First-principles data

When Bi substituting for Se (4-fold site) in CaY2Se4 (Imma) (1 in 32) is calculated with HSE06, the calculated maximum bandgap in the neighbourhood of the Fermi energy is 0.956 eV, the calculated energy separation between the highest filled and lowest empty states is 0.956 eV, the total magnetic moment per cell is 1 μ_B and the largest local magnetic moment (spin contribution) is 0.339 μ_B.

We ran OFR2 on a Mg substitutional on Co in tetragonal CoTa2 (I4/mcm, no. 140) (1 out of 8) and found that its electronic density of states near the Fermi level (within about 0.4 eV) is 0.966 states/eV per atom.

When the (110) surface of LaSc2In3 (P4/mmm) (10.2 Å film) is calculated with PBEsol, the E_vac − EF is 3.45 eV.

We ran PBEsol on a neutral Te interstitial in Sn4S6SeTe (R3m) (24-atom cell, from the pure elements) (remark: doubtful) and found that its E_form is 0.98 eV.

We ran LC-ωPBE on a Ru substitutional on Ga (site 2 of 2) in monoclinic Ga4CaO7 (C2/c, no. 15) (1 out of 16) (remark: doubtful: differences from other cells or methods may come from unequal k-meshes, smearings or other settings) and found that its largest local magnetic moment (spin contribution) is 0.631 μ_B.

When the monoclinic Al2MgBa2As4(010) surface (C2/m, no. 12) (t_film = 4.0 Å) is calculated with MACE-MPA-0 (machine-learned potential), the surface energy per unit area is 0.44 J m⁻².

When monoclinic Nb4Zr8Hf4CN15 (Cm, no. 8) is calculated with HSE06, the electronic density of states near the Fermi level (within about 0.4 eV) is 0.308 states/eV per atom.

We ran PBEsol on a Cu substitutional on Cd (site 4 of 4) in rhombohedral Cd6SeTe5 (R3, no. 146) (1 out of 12) (remark: doubtful) and found that its total magnetic moment per cell is 0.407 μ_B and its largest local magnetic moment (spin contribution) is 0.066 μ_B.

When a 2D sheet of tetragonal CaHI (calcium hydride iodide) (P4/nmm, no. 129) (2L) is calculated with LDA, the electron affinity χ is 3.16 eV.

We ran r2SCAN on the monoclinic SnAuSbTe3(010) surface (P2_1/m, no. 11) (t_film = 6.4 Å) and found that its calculated Eg is 0.65 eV.

We ran PBEsol on Co4Pt3Pd2Ni (P4/mmm) and found that its atomic volume is 12.8 Å3/atom.

When the (010) surface of Ta3Nb2VC6 (C2/m) (14.0 Å film) is calculated with r2SCAN, the electronic density of states near the Fermi level (within about 0.2 eV) is 0.434 states/eV per atom.